At the PBEsol level, the band of the antisymmetric deformation of CH3 bonded to Ga (4 modes per cell) at the reacting site after the step Hf-O-H* + GaMe3 → Hf-O-GaMe2* + CH4 (earlier: HfCl4 binds at O-H and loses Cl as HCl, then H2O replaces the grafted group's Cl with OH, releasing HCl (three times)) on (101) surface of α-cristobalite SiO<sub>2</sub> with 4.9 Q³ silanols/nm² (supercell cross-section 1.6 nm²) (remark: such values missed their lab check in r2SCAN+rVV10; the product may have lower forms) shows a harmonic wavenumber (intensity-weighted mean) of 1383 cm-1. At the PBEsol on rescaled r2SCAN geometries level, an additional Cl atom in a-TiSi (in one cell, at the highest saddle of the easiest endless path, with nearby atoms Ti 2.27, Ti 2.32, Ti 2.34, Ti 2.51, Si 2.60 Å away, without zero-point energy) (remark: not checked against measurements; a site's energy may be too low, if the glass itself settled; a most stable site has a host atom moved to another place, and a lower one may have been missed; for H in metallic glasses such barriers are mostly above the measured ones; a learned potential made the glass) shows an activation energy of diffusion of 2.83 eV. At the HSE06 level, titanium in an interstitial position (Ti<sub>i</sub>) in Al<sub>3</sub>InAs<sub>4</sub> (P-43m) (alloy with an ordered atomic arrangement) (remark: a lower state may be missing; a further charge may be stable; this method missed its lab check) shows a lowest stable charge of 0.00 e. According to r2SCAN, hafnium substituting for zinc (HfZn) in zinc blende ZnS has a distance from the Hf atom to its nearest neighbour, S (charge 0) of 2.46 Å and a displacement of the Hf atom from the lattice site (charge 0) of 0.02 Å. According to harmonic transition-state theory on RPBE//rev-vdW-DF2, the reaction CH<sub>4</sub>* → CH<sub>3</sub>* + H* on Co/Si-terminated CoSi(100) precovered with 6.8 CH<sub>3</sub> per nm² (cell cross-section 1.17 nm^2) (remark: the layer rearranges into a higher form than its reference, and a lower one may exist) has a log10 of the backward rate constant in s⁻¹ (300 °C, per site at unit coverages) of 11.4. At the DD-PBE0 level, H interstitial in an amorphous In-Sc mixed oxide (In:Sc = 5:1 by moles of metal) (over 12 sampled electron-trap-capable sites, E<sub>C</sub> − E<sub>F</sub> = 0 eV) (remark: a learned potential made the glass; not checked against measurements) shows a share of sites whose stable charge is +1 of 100 %. At the r2SCAN with a full core hole level, an O atom (neighbours Ga at 1.81 Å (which has 4 O), Ga at 1.95 Å (5 O), In at 2.22 Å (6 O); 2.66 Å from the defect) at an O vacancy (charge 0; the missing O was bonded to 1 In and 3 Ga; nearest metals Ga at 1.6 Å, Ga at 1.7 Å, Ga at 2.3 Å, In at 2.7 Å and Ga at 3.2 Å) in amorphous oxide of In and Ga in the atomic ratio 1:2 (broadened by 1 eV, energy scale aligned to the experimental peak of ZnO) (remark: such values missed their lab check; a learned potential made the glass) shows a peak energy of the O K-edge absorption (5th of 5 peaks) of 543.4 eV. According to r2SCAN+rVV10//rev-vdW-DF2, the reaction RhCl3* + H* → RhCl2* + HCl* on Si-terminated MnP-type RhSi(011) (axes b < a < c) precovered with 15.2 H per nm² (1.58 nm² cell) (remark: the same calculation in rev-vdW-DF2 missed its lab check on clean surfaces' barriers; an adsorbed state may be short-lived; the barrier may be too low, as DFT didn't follow the whole path; a lower path may have been missed) has an activation barrier from the separately adsorbed reactants of 1.48 eV. At the r2SCAN + transition-state theory with a kT/h prefactor level, a-ZrO<sub>2</sub>/a-Al<sub>2</sub>O<sub>3</sub> interface with a nearby oxygen vacancy (0.9 Å into the amorphous Al2O3 from interface 1, total charge +2, reaction: H in the O vacancy + H on a nearby anion → the vacancy + H2) (remark: one path at one site in one model; not checked against measurements) shows a log10 of the zero-point-corrected forward rate per second (at 125 °C) of 4.6 and a log10 of the zero-point-corrected forward rate per second (at 400 °C) of 8.2. At the PBEsol on HSE06 geometries level, Ga on Hf's site next to N on O's site in HfZrO4 (Pc) (polar orthorhombic phase, Hf and Zr in alternate (001) planes, charge +1, spin 1/2, on the O site with 2 Hf and 1 Zr at a mean 2.11 Å, about C1 symmetry, nucleus: Zr with 7 O at 2.04 to 2.31 Å, 3.08 Å from the atom with the most spin) shows a quadrupole coupling eQVzz/h of ⁹¹Zr of -42.9 MHz and a net spin on the atom (in its Voronoi cell) of 0.013 electrons. At the binary-encounter-Bethe (BEB) theory on G0W0 levels//ωB97X-D3(BJ) level, gaseous PMe2(SiMe3) (name: dimethyl(trimethylsilyl)phosphine) (remark: not checked against measurements) shows a total electron-impact ionization cross section at 10 eV of 0.502 Å², a total electron-impact ionization cross section at 12 eV of 1.56 Å², a total electron-impact ionization cross section at 15 eV of 4.11 Å², a total electron-impact ionization cross section at 20 eV of 9.99 Å², a total electron-impact ionization cross section at 30 eV of 17.9 Å² and a total electron-impact ionization cross section at 50 eV of 23.4 Å². According to optB86b-vdW on r2SCAN geometries, Be migration by the vacancy mechanism in Ni2Al3 (P-3m1) (on Al's site, paired with a vacancy of Al) (remark: not checked against measurements) has a solute-vacancy binding energy (positive if they attract) of -0.01 eV. At the r2SCAN+rVV10 level, Ba- and Ta-codoped o-ZrO<sub>2</sub> (Pca2₁), Ba at 6.25% and Ta at 12.5% of the cation sublattice (stress-free, one SQS (Zr<sub>26</sub>Ta<sub>4</sub>Ba<sub>2</sub>O<sub>64</sub>), homogeneous switching, polar layers become spacers and spacers become polar) shows a mean travel of the anions relative to the cations of 0.539 Å and an effective charge of an anion over its travel of -1.94 e. According to PBEsol, the band of the symmetric C-H stretch of CH3 bonded to Ge (one mode per cell) at the reacting site after the step SiH3CH3(g) → SiH3* + CH3* (at neighbouring atoms of two dimers in one row (bare Ge and bare Ge)) on H/Si(001)-(2×1) (fully covered apart from the reacting sites) (supercell cross-section 2.4 nm²) (remark: not checked against measurements; the product may have lower forms) has an infrared intensity (per cell, field normal to the surface) of 1.9 km/mol. According to r2SCAN+rVV10 with HSE06 band edges, nickel substituting for molybdenum (NiMo) in hexagonal molybdenum(IV) telluride (under the most favourable growth conditions for the dopant, Δμ_Ni = -0.14 eV and Δμ_Mo = -0.33 eV relative to the elemental phases) (remark: not converged with the cell's size; not checked against measurements) has a formation energy with Fermi level at valence band top (charge +2) of 1.27 eV. At the optB88-vdW//rev-vdW-DF2 level, Al(CH3CH(CH2)CH3)(dmap) adsorbed on Al/Cu-terminated η2-CuAl(001) (axes b < c < a) (dmap: 1-dimethylamino-2-propoxide) (remark: the same calculation in rev-vdW-DF2 missed its lab check) shows a formation energy (against Al(s), CH4(g), H2O(g), NH3(g) and H2(g)) of 3.32 eV.